Simulation summary

| Crystal | Symmetry | Theory | Remark | Result |
|---|---|---|---|---|
| Cu3Au3Si | R-3m, No. 166 | r²SCAN | - | density ρ 13.05 g/cm³; E_compound − E_competing phases 96 meV atom⁻¹; cohesive energy 3.75 eV atom⁻¹; Fermi-level density of states 0.37 per eV per atom |
| Tl2Zr5Se8Br6 | P-3 | r2SCAN+rVV10 | - | volume 29 Å3/atom |
| TlAlO2 | Fd-3m, No. 227 | G0W0 with spin-orbit coupling | - | calculated band gap 3.3 eV |
| OsAl3 | P6_3/mmc, No. 194 | r²SCAN | - | net spin moment 0.0 μ_B/atom |
| Cs2Mn2CrSe4 | Ibam, No. 72 | HSE06 | - | calculated band gap 2.0 eV |
| Zr2VCo3 | R-3m, No. 166 | r²SCAN | the magnetic order is undecided | largest local moment 0.87 μB; magnetization 0.00 T; magnitude of the spin polarisation P at the Fermi energy 0.0 %; energetic preference for ferromagnetism over the lowest-lying alternative ordering -2 meV per magnetic atom |
| double perovskite barium nickel tungstate | - | PBE | - | density ρ 7.58 g/cm³; E_compound − E_competing phases 31 meV atom⁻¹; cohesive energy 5.86 eV atom⁻¹ |
| AgNiCrF6 | R3, No. 146 | PBE | - | largest local moment 2.43 μB; magnetization 0.49 T; energetic preference for ferromagnetism over the lowest-lying alternative ordering 9 meV per magnetic atom |